crystal & space group & case & method & remark & result \\
\hline
tetragonal Li$_{10}$P$_{2}$Se$_{12}$Si & P4$_{2}$mc & - & r²SCAN+D3(BJ) & - & hole mass (harmonic mean over directions) 2.273 m_e \\
triclinic C$_{20}$H$_{10}$N$_{2}$ & P$\bar{1}$ & - & r²SCAN+D4 & - & hole mass (harmonic mean over directions) 2.960 m_e \\
rhombohedral Mg$_{2}$Se$_{2}$Te$_{5}$Zn$_{5}$ & R3m & - & DFT-r2SCAN & - & hole mass (harmonic mean over directions) 0.324 m_e \\
tetragonal CO$_{2}$ & P4$_{2}$/mnm & at 4 GPa & HSE06+D3 & - & hole mass (harmonic mean over directions) 2.187 m_e; median energy of the optical transitions 11.72 eV \\
wurtz-stannite Cu$_{2}$MgSe$_{4}$Si & - & uniaxial strain ε = +0.5% along [010] & DFT-PBEsol & - & hole mass (harmonic mean over directions) 0.379 m_e; energy relative to the unstrained cell 0.097 meV/atom; uniaxial stress, positive in tension 0.315 GPa \\
orthorhombic O$_{3}$PbZr & Amm2 & uniaxial strain ε = +1.5% along [001] & DFT-r2SCAN & - & hole mass (harmonic mean over directions) 0.622 m_e; energy relative to the unstrained cell 1.411 meV/atom; uniaxial stress, positive in tension 2.034 GPa \\
C4H7BrINSe2 & Cc & on the lattice of C4H7BrINS2 & DFT-HSE06 & doubtful & hole mass (harmonic mean over directions) 5.954 m_e \\
monoclinic Fe$_{2}$O$_{12}$Te$_{3}$ & P2$_{1}$/c & - & DFT-HSE06 & not the ground state; doubtful & hole mass (harmonic mean over directions) 2.976 m_e \\